Computed values

Task: estimate the ωB97M-V//r²SCAN+rVV10 result for the reaction Al(Me2amd)2* + F* → Al vacancy + AlF(Me2amd)2(g) (Me2amd = N,N'-dimethylacetamidinate) at a top Al atom (originally bonded to 6 F) on sixfold-coordinated site on the α-AlF3 (01-12) surface (1.92 nm^2 surface supercell) (remark: not checked against measurements; a state may be metastable).
Answer: desorption energy of the etch product 5.16 eV

Q: What does r²SCAN+rVV10 give for an isolated Hf adatom at the A-type step (square microfacet) of Au(111) (remark: the adatom is metastable, as it's lower once it enters or rearranges the surface)?
A: The distance to the nearest Au atom (at the step's foot) is 2.61 Å, the Bader charge (at the step's foot) is 1.82 e and the magnitude of its Hirshfeld spin moment (at the step's foot) is 0.00 μB.

Q: What does LAK on r²SCAN geometries give for an In atom (bonded to 6 O; to 5 O without the defect; 3.71 Å from the defect) at an O vacancy (charge +2; the missing O was bonded to 3 In; nearest metals In at 2.3 Å, In at 2.4 Å, In at 2.5 Å, Zn at 3.2 Å and In at 3.4 Å) in amorphous In-Ga-Zn-O (In:Ga:Zn = 2:1:2) (remark: such values missed their lab check, which had only other elements; a learned potential made the glass; includes a lasting rearrangement of the glass)?
A: The quadrupole coupling C_Q of ¹¹⁵In is -227 MHz.

Q: What does HISS give for a Sc substitutional on Ti (ScTi) in anatase (titanium dioxide) (spin-polarized, total moment 1 μB at charge state 0 and 0 μB at charge state -1) (remark: the same atoms are lower as another defect; the carrier changes its orbital on the way; the host also self-traps holes; from an extrapolated curve; such barriers missed their lab check, and real ones can be far lower)?
A: The classical capture barrier from the configuration-coordinate curves (hole capture at charge -1) is 0.01 eV.

Q: What does DFT-r2SCAN give for ruthenium in Fm-3m, cubic (biaxial tension, ε_xx = ε_yy, σ_zz = 0, z ⊥ (111)) (remark: run without spin, though a magnetic state lies lower at the highest stress)?
A: The strain energy (at 0.8% biaxial strain) is 3.8 meV/atom and the strain energy (at 2% biaxial strain) is 23.5 meV/atom.

Task: estimate the LAK on r²SCAN geometries result for a Zn atom (bonded to 4 O; 3.77 Å from the defect) at an O vacancy (charge +2; the missing O was bonded to 3 In; nearest metals In at 2.1 Å, In at 2.2 Å, In at 2.4 Å, Ga at 3.2 Å and In at 3.3 Å) in InGaZnO4 (amorphous) (remark: such values missed their lab check; a learned potential made the glass).
Answer: quadrupole coupling C_Q of ⁶⁷Zn -26.7 MHz

Task: estimate the PBEsol on HSE06 geometries result for the Ca–Li complex (Ca(Hf)–Li(i)) in baddeleyite-type hafnium oxide (charge 0, spin 1/2, about C1 symmetry, nucleus: Hf with 7 O at 2.05 to 2.24 Å, 2.12 Å from the atom with the most spin) (remark: this charge is never the stable one; the isotropic part lacks core polarization).
Answer: isotropic ¹⁷⁷Hf hyperfine coupling a -11.8 MHz and axial ¹⁷⁷Hf hyperfine coupling b (A∥ = a + 2b) -0.37 MHz

Task: estimate the HSE06 ΔSCF on r²SCAN+rVV10 geometries result for a C atom (in C2H3O2; bonded to 3 H and C) of reacted acetic acid (split into C2H3O2 (on Si) and H (on N)) on amorphous Si3N4 surface with F and NH densities of 4.3 and 4.3 nm⁻², respectively (θ = 0.86 nm⁻²) (remark: its lab check passed, but had no case like this; one small patch, and a learned potential made the glass; the surface is metastable, as it has a lower form; other products may be lower).
Answer: core-level C 1s binding energy (from the vacuum level of the adsorbate-free surface, calibrated to one measured line) 290.72 eV

Q: What does RPBE give for a single F adatom on bare RuAl(110) (remark: the same calculation in r2SCAN+rVV10 missed its lab check on barriers)?
A: The hopping diffusion barrier in the easiest direction is 0.020 eV and the hopping diffusion barrier in the second easiest direction is 0.576 eV.

Task: estimate the rev-vdW-DF2 on r²SCAN+rVV10 geometries result for one CO molecule on free-standing graphene with a six-atom hole (one ring) (remark: r2SCAN+rVV10 missed its lab check on the few such cases measured; one such state, which may not be the lowest).
Answer: energy relative to the free gas (dissociated and chemisorbed) -4.92 eV

Q: What does ωB97X-D3(BJ) give for the gas-phase W(CH3)6 + OH → W(CH2)(CH3)5 + H2O abstraction transition state (along the doublet reaction coordinate)?
A: The magnitude of the imaginary frequency is 308 cm-1, the total Hirshfeld charge on the first reactant's atoms is 0.05 e and the net spin population on the first reactant's atoms is 0.26.

Task: estimate the rev-vdW-DF2 result for CH2CC/Ir(100).
Answer: net Bader charge on the adsorbate -0.46 e, work function change on adsorption (one adsorbate per 1.19 nm²) -0.35 eV and highest harmonic wavenumber of the adsorbate 3116 cm-1

Q: What does r²SCAN on HSE06 geometries give for Y on Al's site next to a vacancy of N in wurtzite AlN in P63mc (charge +2, spin 1/2, about Cs symmetry, nucleus: N with 4 Al at 1.82 to 1.91 Å, 1.82 Å from the atom with the most spin, mean of 2 alike) (remark: in a test radical the isotropic part was over 25% off the all-electron value)?
A: The isotropic ¹⁴N hyperfine coupling a is 6.17 MHz and the axial ¹⁴N hyperfine coupling b (A∥ = a + 2b) is 1.71 MHz.

Q: What does DFT-r2SCAN give for a freestanding nanowire (growth direction [100], diameter 0.8 nm) of ditungsten nitride in I41/amd, tetragonal (18-atom W12N6 repeat unit) (remark: partly reconstructed from the ideal cut)?
A: The density of states at the Fermi level is 0.696 states/(eV atom).

Task: estimate the DFT-r2SCAN result for cleavage fracture on a (111) plane decorated with Bi_Cu substitutional defects in copper in Fm-3m, cubic (2.01 Bi atoms/nm² (1 per 9 primitive surface cells), charge-neutral supercell, cleaved between atomic layers 2.06 Å apart) (remark: not checked against measurements).
Answer: change in the rigid work of separation per Bi atom (from the pure crystal's) -1.84 eV, peak traction (in rigid separation) 18.2 GPa and relative change in the peak traction (from the pure crystal's) -18.2 %

Q: What does G0W0@ωB97X-D3(BJ)//ωB97X-D3(BJ) give for gaseous AlI (name: aluminium monoiodide) (remark: not checked against measurements)?
A: The binding energy of occupied level 2 (counted from the highest, with levels of like energy grouped) is 10.0 eV, the binding energy of occupied level 3 (counted from the highest, with levels of like energy grouped) is 12.7 eV and the binding energy of occupied level 4 (counted from the highest, with levels of like energy grouped) is 20.8 eV.

Task: estimate the r²SCAN+rVV10 result for O2(ads) on a-Ta2O5, OH site density 4.7 /nm² (associative (non-dissociative) adsorption at 0.79 nm⁻²) (remark: not checked against measurements; one small patch, and a learned potential made the glass; the surface is metastable, as it has a lower form).
Answer: adsorption energy (negative if bound) -0.22 eV

Task: estimate the harmonic transition-state theory on RPBE//rev-vdW-DF2 result for the elementary step CCHCHO* + O* → CCHCO* + OH* on Pt(111).
Answer: log10 of the forward rate constant in s⁻¹ (200 °C, per site at unit coverages) 1.0, log10 of the forward rate constant in s⁻¹ (300 °C, per site at unit coverages) 3.2, log10 of the forward rate constant in s⁻¹ (400 °C, per site at unit coverages) 4.8 and log10 of the backward rate constant in s⁻¹ (300 °C, per site at unit coverages) -1.7

Task: estimate the DFT-r2SCAN result for Ag→Rh substitution (Ag in place of Rh) at the Σ3 (111)[1-10] symmetric tilt GB in CsCl-structure RhAl (solute coverage of one atom per 0.61 nm²) (remark: not checked against measurements).
Answer: segregation energy from a substitutional site in bulk RhAl (negative if bound) (most stable site) -1.29 eV

Q: What does PBEsol on HSE06 geometries give for an O vacancy with 2 N in place of 2 O beside it (charge +6; 0.5 Å into the amorphous InGa3Zn2O8 from the interface; nearest its centre are N at 0.6 Å, N at 0.8 Å and O at 1.6 Å) in a stack of all-amorphous HfO2-on-InGa3Zn2O8 stack (remark: atoms' shifts narrowly missed their lab check; one small model of the interface; includes a wider rearrangement of the stack; an unsure alignment; atoms move off their sites; the defect has rebonded away from its first site)?
A: The initial-state O 1s binding-energy shift caused by the defect (one atom 3.1 Å from the defect's centre) is 1.25 eV, the initial-state Zn 2p binding-energy shift caused by the defect (one atom 3.2 Å from the defect's centre) is 0.70 eV, the initial-state O 1s binding-energy shift caused by the defect (one atom 3.3 Å from the defect's centre) is -0.20 eV, the initial-state O 1s binding-energy shift caused by the defect (one atom 3.5 Å from the defect's centre, the lower in value of 2 sorts there) is 0.70 eV, the initial-state O 1s binding-energy shift caused by the defect (one atom 3.5 Å from the defect's centre, the higher in value of 2 sorts there) is 1.41 eV and the initial-state O 1s binding-energy shift caused by the defect (mean over 2 atoms 3.6 Å from the defect's centre, the lower in value of 2 sorts there) is 0.33 eV.

Q: What does r²SCAN on HSE06 geometries give for the Li–S complex (LiZn–SO) in wurtzite zinc oxide (charge 0, spin 1/2, about Cs symmetry, nucleus: O with 4 Zn at 1.95 to 1.99 Å, 3.29 Å from the atom with the most spin, mean of 2 alike) (remark: this charge is never the stable one)?
A: The quadrupole coupling eQVzz/h of ¹⁷O is -0.90 MHz and the net spin on the atom (in its Voronoi cell) is 0.022 electrons.

Task: estimate the RPBE//rev-vdW-DF2 result for Al(N(CH3)2)F2* → Al(N(CH3)2)F* + F* on the Al-terminated Ni2Al3(10-11) surface.
Answer: activation barrier from the adsorbed reactant 0.50 eV and energy of the transition state relative to the gas-phase reactant -1.45 eV

Q: What does DFT-HSE06 give for the Nb–Sr complex (NbZr–SrZr) in monoclinic zirconia (charge 0, spin 1/2, about C1 symmetry, nucleus: Zr with 7 O at 2.03 to 2.25 Å, 3.12 Å from the atom with the most spin) (remark: this charge is never the stable one)?
A: The quadrupole coupling eQVzz/h of ⁹¹Zr is -24.4 MHz, the field-gradient asymmetry η is 0.31, the net spin on the atom (in its Voronoi cell) is -0.005 electrons, the net s spin on the atom (in its PAW sphere) is -0.001 electrons and the net d spin on the atom (in its PAW sphere) is -0.003 electrons.

Q: What does r²SCAN-D4/SMD//B3LYP-D4 with 12 explicit outer waters give for the binding of Br⁻ to [ZnBr(H2O)5]⁺ in water to give [ZnBr2(H2O)2] and 3 H2O (remark: the same calculation in ωB97M-V/SMD missed its lab check; the method's mean absolute error on like measurements is 2.9 log units; a structure keeps a stray imaginary mode)?
A: The log10 of the binding constant at 25 °C is 1.1.